First-principles data

According to r2SCAN+rVV10, TaCBr (space group R-3m, #166) (no spin) has a mass per unit volume of 8.42 g/cm³, an E_coh per atom of 6.37 eV atom⁻¹ and a total density of states (TDOS) at E_F of 0.03 per eV per atom.
According to r2SCAN+rVV10, Rb2LiBr3 (space group Cmcm, #63) has a mass per unit volume of 3.63 g/cm³, a decomposition energy (negative if stable) of 1 meV per atom and an E_coh per atom of 3.19 eV atom⁻¹.